PBE run on Hf2Nb3C2N3 [No. 12], under +4.5% shear between [010] and [100] finished: calculated bandgap energy = 0.0 eV
r²SCAN run on MgPb [Pmma], -1.5% biaxial strain in the (001) plane (remark: doubtful) finished: electronic DOS in a window of about ±0.2 eV centered on the Fermi energy = 0.378 states/eV per atom
r²SCAN run on RuCo11 [Pmm2], -1% biaxial strain in the (001) plane finished: net magnetic moment μ = 1.6 Bohr magnetons per atom
HSE06@PBE run on GaAl2PAs2 [No. 156] finished: calculated minimum direct energy gap = 2.036 eV